Task: estimate the DFT (r2SCAN) result for YWO4 (yttrium tungsten oxide) [I4_1/a, tetragonal] (12 GPa) (remark: doubtful).
Answer: distance from tungsten to the closest atom in its first coordination shell 1.860 Å and maximum first-shell bond length around tungsten 1.860 Å

Q: What does DFT (r2SCAN) give for Ca2W2N5 (calcium tungsten nitride) [C2/m, monoclinic]?
A: The distance from tungsten to the closest atom in its first coordination shell is 1.778 Å and the maximum first-shell bond length around tungsten is 2.134 Å.

Q: What does DFT (r2SCAN) give for CrNbMo2W2C6 [Cm, monoclinic]?
A: The distance from tungsten to the closest atom in its first coordination shell is 2.167 Å and the maximum first-shell bond length around tungsten is 2.198 Å.

Q: What does r²SCAN+rVV10 give for Mo2W2SeTe7 [Cm, monoclinic]?
A: The distance from tungsten to the closest atom in its first coordination shell is 2.559 Å and the maximum first-shell bond length around tungsten is 2.734 Å.